Computed values

InP [F-43m], under a constant hydrostatic tension of 2 GPa, in tension along [111], other stresses relaxed, stress and strain counted from the hydrostatic state; r²SCAN; strain enthalpy (at 15% tensile strain) 157.2 meV/atom; strain enthalpy (at 16.2% tensile strain) 177.5 meV/atom; strain enthalpy (at 17.5% tensile strain) 197.0 meV/atom
cobalt disilicide [Fm-3m], CaF2 structure, [111] tensile test at a constant negative hydrostatic pressure of magnitude 2 GPa, other stresses relaxed, stress and strain zeroed at that pressure; r²SCAN; strain enthalpy (at 1% tensile strain) 0.9 meV/atom; strain enthalpy (at 2.5% tensile strain) 5.7 meV/atom; strain enthalpy (at 5% tensile strain) 21.5 meV/atom; strain enthalpy (at 7.5% tensile strain) 43.6 meV/atom; strain enthalpy (at 8.8% tensile strain) 55.5 meV/atom
nickel monoaluminide [Pm-3m], uniaxial tension along [100] superimposed on a constant hydrostatic pressure of 4 GPa, other stress components relaxed, stress and strain relative to the hydrostatic state; r²SCAN; strain enthalpy (at 1% tensile strain) 0.4 meV/atom; strain enthalpy (at 2.5% tensile strain) 2.5 meV/atom; strain enthalpy (at 5% tensile strain) 9.0 meV/atom; strain enthalpy (at 7.5% tensile strain) 18.5 meV/atom; strain enthalpy (at 10% tensile strain) 30.3 meV/atom; strain enthalpy (at 12.5% tensile strain) 43.6 meV/atom
tantalum [Im-3m], uniaxial tension along [111] superimposed on a constant hydrostatic pressure of 8 GPa, other stress components relaxed, stress and strain relative to the hydrostatic state; r²SCAN (remark: past the first instability in r2SCAN); strain enthalpy (at 37.5% tensile strain) 795.2 meV/atom; strain enthalpy (at 40% tensile strain) 872.4 meV/atom
aluminum [Fm-3m], shear plane (111), shear direction [11-2], isotropic tension held at 2 GPa, remaining stresses relaxed, with the hydrostatically expanded crystal as the stress and strain reference; r²SCAN; strain enthalpy (at 1.4% shear strain) 0.4 meV/atom; strain enthalpy (at 3.5% shear strain) 2.2 meV/atom; strain enthalpy (at 7% shear strain) 8.6 meV/atom; strain enthalpy (at 10.5% shear strain) 18.4 meV/atom; strain enthalpy (at 14% shear strain) 30.1 meV/atom
Ge [Fd-3m], under a constant hydrostatic pressure of 4 GPa, in shear on (111) along [11-2], other stresses relaxed, stress and strain counted from the hydrostatic state; r²SCAN; strain enthalpy (at 1.4% shear strain) 0.6 meV/atom; strain enthalpy (at 3.5% shear strain) 4.0 meV/atom; strain enthalpy (at 7% shear strain) 15.3 meV/atom; strain enthalpy (at 10.5% shear strain) 32.9 meV/atom; strain enthalpy (at 14% shear strain) 55.4 meV/atom; strain enthalpy (at 17.5% shear strain) 81.2 meV/atom
tungsten disilicide [I4/mmm], C11b lattice, tensile axis [100], 8 GPa isotropic pressure maintained, all other σ<sub>ij</sub> relaxed, σ and ε taken from the pressurized state; r²SCAN (remark: past the first instability in r2SCAN); strain enthalpy (at 15% tensile strain) 304.7 meV/atom; strain enthalpy (at 16.2% tensile strain) 346.7 meV/atom; strain enthalpy (at 17.5% tensile strain) 386.7 meV/atom
C [Fd-3m], under a constant hydrostatic pressure of 8 GPa, in shear on (111) along [11-2], other stresses relaxed, stress and strain counted from the hydrostatic state; r²SCAN; strain enthalpy (at 21% shear strain) 351.2 meV/atom; strain enthalpy (at 24.5% shear strain) 460.8 meV/atom; strain enthalpy (at 28% shear strain) 577.5 meV/atom; strain enthalpy (at 31.5% shear strain) 698.8 meV/atom; strain enthalpy (at 32.6% shear strain) 735.6 meV/atom; strain enthalpy (at 33.2% shear strain) 757.7 meV/atom
gallium arsenide [F-43m], relaxed [100] tensile loading at a fixed hydrostatic pressure of −2 GPa, stress and strain measured from equilibrium at that pressure; r²SCAN; strain enthalpy (at 1% tensile strain) 0.6 meV/atom; strain enthalpy (at 2.5% tensile strain) 3.9 meV/atom; strain enthalpy (at 5% tensile strain) 15.6 meV/atom; strain enthalpy (at 7.5% tensile strain) 35.1 meV/atom; strain enthalpy (at 10% tensile strain) 62.2 meV/atom; strain enthalpy (at 12.5% tensile strain) 96.7 meV/atom
rhodium [Fm-3m], uniaxial tension along [100] superimposed on a constant hydrostatic pressure of 8 GPa, other stress components relaxed, stress and strain relative to the hydrostatic state; r²SCAN (remark: run without spin, though a magnetic state lies lower at the highest stress); strain enthalpy (at 1% tensile strain) 1.5 meV/atom; strain enthalpy (at 2.5% tensile strain) 9.0 meV/atom; strain enthalpy (at 5% tensile strain) 35.0 meV/atom; strain enthalpy (at 7.5% tensile strain) 75.7 meV/atom; strain enthalpy (at 10% tensile strain) 128.7 meV/atom
ruthenium aluminide [Pm-3m], shear plane (110), shear direction [001], isotropic tension held at 2 GPa, remaining stresses relaxed, with the hydrostatically expanded crystal as the stress and strain reference; r²SCAN (remark: run without spin, though a magnetic state lies lower at the highest stress; past the first instability in r2SCAN); strain enthalpy (at 21% shear strain) 195.2 meV/atom; strain enthalpy (at 22.7% shear strain) 220.1 meV/atom; strain enthalpy (at 24.5% shear strain) 246.9 meV/atom; strain enthalpy (at 28% shear strain) 297.3 meV/atom
iridium [Fm-3m], relaxed [111] tensile loading at a fixed hydrostatic pressure of −2 GPa, stress and strain measured from equilibrium at that pressure; r²SCAN (remark: past the first instability in r2SCAN); strain enthalpy (at 22.5% tensile strain) 723.7 meV/atom
Ru [P63/mmc], under a constant hydrostatic pressure of 4 GPa, in tension along [0001], other stresses relaxed, stress and strain counted from the hydrostatic state; r²SCAN (remark: past the first instability in r2SCAN); strain enthalpy (at 10% tensile strain) 208.4 meV/atom; strain enthalpy (at 12.5% tensile strain) 307.3 meV/atom; strain enthalpy (at 15% tensile strain) 414.8 meV/atom; strain enthalpy (at 17.5% tensile strain) 525.2 meV/atom; strain enthalpy (at 20% tensile strain) 634.5 meV/atom; strain enthalpy (at 22.5% tensile strain) 741.4 meV/atom
tantalum nitride [P-6m2], structure type WC, shear plane (0001), shear direction [1-100], constant hydrostatic stress 2 GPa (tensile), other σ<sub>ij</sub> relaxed, τ and γ taken from the hydrostatic state; r²SCAN; strain enthalpy (at 15.8% shear strain) 180.2 meV/atom; strain enthalpy (at 17.5% shear strain) 211.7 meV/atom; strain enthalpy (at 21% shear strain) 271.4 meV/atom
molybdenum disilicide [I4/mmm], C11b lattice, tensile axis [100], 4 GPa isotropic pressure maintained, all other σ<sub>ij</sub> relaxed, σ and ε taken from the pressurized state; r²SCAN (remark: past the first instability in r2SCAN); strain enthalpy (at 15% tensile strain) 283.3 meV/atom; strain enthalpy (at 16.2% tensile strain) 322.4 meV/atom; strain enthalpy (at 17.5% tensile strain) 364.5 meV/atom; strain enthalpy (at 20% tensile strain) 435.8 meV/atom
Si [Fd-3m], under a constant hydrostatic pressure of 8 GPa, in tension along [111], other stresses relaxed, stress and strain counted from the hydrostatic state; r²SCAN; strain enthalpy (at 15% tensile strain) 247.8 meV/atom; strain enthalpy (at 17.5% tensile strain) 325.0 meV/atom; strain enthalpy (at 20% tensile strain) 405.3 meV/atom; strain enthalpy (at 22.5% tensile strain) 486.2 meV/atom; strain enthalpy (at 25% tensile strain) 565.9 meV/atom; strain enthalpy (at 27.5% tensile strain) 643.2 meV/atom